First-principles data

Crystal  Case  Method  Remark  d_min(Hf_molecule–H_inhibitor) [Å]  Hf height of the precursor above the pristine layer's top heavy atom [Å]  Adsorbate net charge from Bader analysis [e]
bare W(110)  bis(cyclopentadienyl)dimethylhafnium adsorbed on a full inhibitor layer of butanethiol (bound by BuSH → C4H9S* + ½ H2; 6.1 per nm²), 1.48 nm² cell  r2SCAN+rVV10  -  3.49  4.2  0.01
amorphous HfO2 with 6.7 OH per nm²  HfCl4 adsorbed on a full inhibitor layer of octylphosphonic acid (bound by OctPO3H2 + OH* → PC8H17O3* + H* + H2O; 5.0 per nm²), 1.19 nm² cell  r2SCAN+rVV10  one patch of a glass that a learned potential made; the reference layer relaxed to a lower form  3.01  1.6  0.01